Computed values

The W interstitial in ZnTe was studied in hybrid DFT (HSE06) (remark: a lower state may be missing; a charge may not be stable; this method missed its lab check), where its highest stable defect charge state equals 3 e and its lowest stable net charge equals -2 e.

N in place of one Si atom 5.3 Å below the Si-terminated ZrSi2(021) surface (axes c < a < b) was studied in rev-vdW-DF2, where its z(N) − z(top atoms of clean surface) equals -5.26 angstrom, its Δr(N) relative to the lattice site equals 0.76 angstrom, its shortest N–Si distance equals 1.89 angstrom, its shortest N–Zr distance equals 2.31 angstrom, its q_Bader(N) equals -1.79 e and its maximum host-atom displacement Δr_max equals 0.29 angstrom.

The etch step HF(g) → F (on 1 Mg) + H (on 1 O) (HF splitting its H-F bond, starting over Mg and O) on clean MgO(100) surface (lateral cell size: 1.41 nm²) was studied in HSE06-D3(BJ)//r²SCAN+rVV10 (remark: not checked against measurements), where its E(product) − E(separated reactants) equals -1.11 eV.

The H interstitial in 4H-SiC (spin magnetic moments of 0 and 1 μB in charge states +1 and 0, respectively) was studied in DFT (r2SCAN) (remark: a lower electronic state was found; one charge is never the lowest (negative U); one vibration describes it poorly; such values missed their lab check), where its Huang–Rhys factor S for relaxation in charge state +1 from the geometry of charge state 0 equals 16, its accepting-mode phonon energy ħΩ for charge state +1, along the +1/0 configuration coordinate equals 150 meV and its accepting-mode phonon energy ħΩ for charge state 0, along the +1/0 configuration coordinate equals 71 meV.

O-deficient site (V_O) with added N close to the a-Al2O3/a-InGaZnO4 interface (in the amorphous Al2O3, 5.1 Å away from interface 1) was studied in hybrid DFT (HSE06) (remark: one site in one model; this method missed its lab check), where its Fermi-contact term A_iso for N-14, atom of highest spin density, q = 0 equals 23.0 MHz.

Within DFT (r2SCAN), an O atom (bonded to 3 In and 1 Zn at 2.08 to 2.24 Å) in amorphous InGaZnO4 (defect-free quenched configuration #1) (remark: such values missed their lab check; a learned potential made the glass) is found to have a C_Q (e²qQ/h) of ¹⁷O of -1.92 MHz and a quadrupolar asymmetry parameter ηQ of 0.56.

Within HISS, Cl on S's site with added H near the interface of amorphous HfO2 on monolayer MoS2 (within 1L MoS2, 1.3 Å away from interface no. 1) (remark: one site in one model; the same calculation in HSE06 missed its lab check) is found to have a Fermi level at the +2/+1 charge-state crossover, relative to the monolayer MoS2 VBM of 1.41 eV and a Fermi level at the +1/0 charge-state crossover, relative to the monolayer MoS2 VBM of 1.79 eV.

A Ni substitutional on Ge in rutile GeO2 (P42/mnm) (ground-state structure at each charge state q) was studied in DD-r²SCAN (remark: the supercell may bias an open shell's anisotropy; not checked against measurements), where its minimum eigenvalue of the elastic dipole tensor P(q = -1), electron chemical potential at the VBM (positive for a defect that expands the host) equals -0.2 eV, its middle eigenvalue of the elastic dipole tensor, charge state -1, EF at the valence band maximum (positive for lattice expansion) equals 0.1 eV and its largest principal value of the elastic dipole tensor in charge state -1 with the Fermi level at the VBM (positive for lattice expansion) equals 9.7 eV.

Within DFT (PBEsol), TiSi2 (Fddd) (C54 phase, b < a < c, uniaxial tension along [101], all other stress components relaxed) (remark: the same calculation in r2SCAN missed its lab check) is found to have a theoretical tensile strength, taken at the first true-stress peak of 22.7 GPa.

Within r²SCAN+rVV10, ZnMe2 adsorbed on β-Si3N4(0001) with 6.0 NH2 and 6.0 NH per nm² (undissociated, 0.67 molecules/nm²) (remark: not checked against measurements) is found to have an E_ads (negative for stable adsorption) of -0.62 eV.

Within ωB97M-V//ωB97X-D3(BJ), the gas-phase dissociative electron attachment e⁻ + tBuBr → CH3CBrCH3 + CH3⁻ (parent molecule: tert-butyl bromide) (remark: not checked against measurements) is found to have a thermodynamic threshold (T = 0 K) of 3.68 eV.

BaNi12B6 (R-3m) (relaxed using the r2SCAN functional) was studied in r²SCAN + Boltzmann transport with a constant mean free path (remark: this method missed its lab check; a component's sign depends on the scattering that is assumed; the bands' parts of the mean Hall coefficient nearly cancel, so unequal scattering could change even its sign), where its ordinary RH at 295 K (H ∥ a, low-field limit, negative if electron-like) equals -1.68 ×10⁻¹⁰ m³/C, its low-field ordinary Hall coefficient RH at 295 K for B ∥ c equals 0.508 ×10⁻¹⁰ m³/C and its orientation-averaged normal Hall coefficient at 295 K (low field, negative for n-type conduction) equals -0.950 ×10⁻¹⁰ m³/C.

pseudomorphic Ag/Au(111) was studied in DFT (PBEsol) (remark: the same calculation in r2SCAN+rVV10 missed its lab check on wetting), where its formation energy per atom of monolayer 1 relative to the unstrained bulk metal (negative = wetting) equals -0.01 eV, its ΔE per atom for adding monolayer 2 from unstrained bulk metal equals -0.02 eV, its ΔE per atom for adding monolayer 3 from unstrained bulk metal equals 0.01 eV, its γ(1 ML/substrate) − γ(bare substrate), with μ_metal = E_bulk equals -0.03 J/m^2, its adsorption energy per atom of the first monolayer, free-atom reference (positive = exothermic) equals 3.10 eV and its first-monolayer subsurface energy relative to the surface overlayer, per atom (negative if burial is favoured) equals -0.13 eV.

the gas-phase reaction RhCl(PF3)2 + H2 → RhH(PF3)2 + HCl was studied in PBE0-D3(BJ)//ωB97M-V (remark: not checked against measurements; the saddle lies below the separated products; oxidative addition wasn't searched), where its HTS − ΣH(separated reactants) at 298 K, one step equals 9.6 kJ/mol.

Within RPBE, Mn_Fe at the 1/2⟨111⟩ edge dislocation in Fe (Im-3m) (Burgers vector b = 1/2⟨111⟩, ξ = ⟨112⟩, glide on (110), linear defect density of 1 per 7.0 Å) (remark: the same calculation in r2SCAN missed its lab check; functionals differ widely in iron) is found to have a defect–dislocation interaction energy, with attraction counted as positive of 0.18 eV.

A Ni substitutional on W in 2H-WSe2 was studied in DD-RSH-CAM, where its dNN(Ni–Se) at q = -2 equals 2.43 angstrom and its Ni displacement from the ideal lattice site, charge state -2 equals 0.40 angstrom.

Within ωB97M-V//ωB97X-D3(BJ), the gas-phase dissociation FeCp(SiH3)(CO)2⁺ → Fe(SiH3)(CO)2 + Cp⁺ (remark: not checked against measurements; the double hybrid and the other functionals disagree; a ground state's spin is unsure) is found to have an energy change on dissociation at 0 K of 5.09 eV.

BOC(CH3)(CHC(CH3)(O))_ad → acac_ad + B_ad on ruthenium (10-11) (acac: acetylacetonate) was studied in r²SCAN+rVV10//rev-vdW-DF2 (remark: the same calculation in rev-vdW-DF2 missed its lab check; the barrier may be too low, as DFT didn't follow the whole path), where its barrier height from the adsorbed reactant to the transition state equals 0.97 eV.

The etch step (*Si)2(*SiH)SiF + HF(g) + NH3(g) → (*Si)2SiF2 + *SiH2 + NH3(g) (HF breaking the Si-Si dimer bond, with NH3 as the proton's relay) on Si(100)-(2×1) slab fully H-capped at the dimers, one H per dimer atom (in-plane supercell area: 1.18 nm2) was studied in RPBE//r²SCAN+rVV10 (remark: r2SCAN+rVV10 missed its lab check on barriers; a higher saddle may lie on the way; the saddle covers only a later part of the step; the saddle covers only part of the step), where its backward barrier from the adsorbed product state equals 1.25 eV.

Within ωB97M-V/SMD//B3LYP-D4 with no outer waters, the aqueous conversion of [Fe(C4H4O6)(H2O)3] (octahedral, quintet, ligand bound by 1 alcohol OH and 2 carboxyl O, protonated at alcohol O and coordinated alcohol O) to [Fe(C4H4O6)(H2O)4] (octahedral, quintet, ligand bound by 2 carboxyl O, protonated at alcohol O ×2) (balanced by liquid water; ligand, in any protonation state: L-tartrate) (remark: not checked against measurements) is found to have a ΔG⦵ at 25 °C of 9.3 kJ/mol.

Within r²SCAN + one-dimensional multiphonon theory with HSE06 coupling, the complex formed by a Hf substitutional on Si and the H interstitial in alpha-quartz SiO2 (total spin moment of 1 μB in the 0 charge state and 0 μB in the -1 charge state, with a metastable structure in the -1 charge state) (remark: one charge is never the lowest (negative U); one vibration describes it poorly; other routes probably dominate; depends on where the coupling is taken; such values missed their lab check badly, and real capture can be far faster) is found to have a direct NMP hole capture cross section, 300 K, charge state -1 of 2.1e-18 cm².

Within ωB97M-V//ωB97X-D3(BJ), the gas-phase dissociation GaMe(Me-amd)⁻ → GaMe + Me-amd⁻ (Me-amd: N,N'-dimethylacetamidinato) (remark: not checked against measurements) is found to have an energy change on dissociation at 0 K of 1.34 eV.

Within r²SCAN-D4//ωB97X-D3(BJ), the gas-phase dissociative electron attachment e⁻ + Si(nBu)F2 → SiF2⁻ + nBu (remark: not checked against measurements) is found to have a thermodynamic threshold (T = 0 K) of 1.27 eV.

the gas-phase dissociative ionization e⁻ + TiOF → TiF⁺ + O + 2 e⁻ was studied in ωB97M-V//ωB97X-D3(BJ) (remark: not checked against measurements; unsure, as CCSD(T) disagrees), where its thermodynamic threshold (T = 0 K) equals 13.53 eV.

layer of O adatoms on the (110) surface of CoSi2 with mixed Co-Si termination (periodic surface cell of 1.21 square nanometres) was studied in optB88-vdW//rev-vdW-DF2 (remark: not checked against measurements; the surface itself rearranges; at best metastable in rev-vdW-DF2; lies above a mixture of thinner and denser layers in rev-vdW-DF2; the program warned about an electronic state; may be far too high, as forms that rebuild the surface were set aside), where its mean energy of formation per adsorbate from O2(g) at 18.1 per nm² equals -3.36 eV.

the gas-phase reaction of MoCl4 with SiH4 giving the oxidative-addition product MoH(SiH3)Cl4 was studied in ωB97M-V//ωB97X-D3(BJ) (remark: this method missed its lab check on transition metals' reaction enthalpies; a species has a lower, rearranged form), where its enthalpy change from reactants to products at 298 K equals 133.4 kJ/mol, its reaction Gibbs free energy (T = 100 °C, p = 1 bar) equals 185.4 kJ/mol, its reaction Gibbs free energy (T = 200 °C, p = 1 bar) equals 199.1 kJ/mol, its reaction Gibbs free energy (T = 300 °C, p = 1 bar) equals 212.6 kJ/mol and its reaction Gibbs free energy (T = 400 °C, p = 1 bar) equals 225.9 kJ/mol.

Within RPBE ΔSCF on r²SCAN+rVV10 geometries, a surface W atom (bonded to 10 W, and to P of the adsorbate; level with the adsorbate-free surface's top heavy atom; one of 2 alike) beside reacted PH3 (split into HP (on W) and 2 × H (on W)) on bare W(110) (coverage 0.88 per nm²) (remark: its lab check passed, but had no case like this; other products may be lower) is found to have an EB(W 4f7/2) (EF = 0, calibrated to one experimental line) of 31.14 eV and a W 4f7/2 core-level shift with respect to the substrate line of -0.25 eV.

Within DFT (r2SCAN), an O atom (bonded to 2 In and 2 Zn; 2.90 Å from the defect) at interstitial H (charge -1; as H on metal; nearest metals Zn at 1.6 Å, Ga at 1.8 Å, In at 3.0 Å, Zn at 3.5 Å and In at 3.5 Å) in a-In–Ga–Zn–O with cation ratio In:Ga:Zn = 2:1:2 (remark: not checked against measurements; a learned potential made the glass; usually not the lowest form at this charge; includes a lasting rearrangement of the glass; without the cell's charged background, about 0.2 eV higher per unit of positive charge; with the core hole its sign may differ) is found to have an O 1s binding energy shift without final-state effects, relative to the O average in the defect-free film of -0.19 eV and an initial-state contribution to the O 1s binding energy shift, referenced to the same atom with no defect present of 0.18 eV.

Within HISS, interstitial H near the interface of amorphous Al2O3 on β-Ga2O3(-201) (5.3 Å into the amorphous Al2O3 from interface 1, bonded to 1 O at charge +1, bonded to 2 Al at charge -1) (remark: one site in one model; a metastable level in HSE06; the same calculation in HSE06 missed its lab check) is found to have an ε(0/-1) above the β-Ga2O3 valence band maximum of 3.16 eV.

gaseous C5F10O (name: perfluoro(3-methyl-2-butanone)) was studied in PBE0-D3(BJ)//ωB97X-D3(BJ) (remark: not checked against measurements), where its electron affinity at the fixed neutral geometry equals 0.90 eV and its negative-ion vertical detachment energy equals 2.46 eV.

Within ωB97M-V//PBE0-D3(BJ), the gas-phase reaction V(NtBu)(OtBu)3 → V(NtBu)(OtBu)2 + OtBu (remark: not checked against measurements) is found to have an enthalpy of bond dissociation at 298 K of 337.9 kJ/mol, a Gibbs free energy change of the reaction at 298 K and 1 bar of 270 kJ/mol, a Gibbs free energy change of the reaction at 500 K and 1 bar of 223 kJ/mol and a Gibbs free energy change of the reaction at 700 K and 1 bar of 176 kJ/mol.

Within transition-state theory on r²SCAN+rVV10, one H2 molecule in amorphous SiOₓ with x = 1.75 (modelled as Si40O70) (at one cell's bottleneck, in a ring of 8 Si and 7 O atoms, centred 2.58 Å from the nearest atom of the undisturbed glass, closest contact H to O 2.63 Å) (remark: not checked against measurements; the glass is a bond-switching model; uncertain by an order of magnitude or more; a real film may be far more permeable) is found to have a log₁₀ gas permeability in mol·m/(m²·s·Pa), that cell, dilute limit, 25 °C of -15.1, a log₁₀ gas permeability in mol·m/(m²·s·Pa), that cell, dilute limit, 200 °C of -14.0, a log₁₀ gas permeability in mol·m/(m²·s·Pa), that cell, dilute limit, 400 °C of -13.4 and a log₁₀ gas permeability in mol·m/(m²·s·Pa), that cell, dilute limit, 900 °C of -12.7.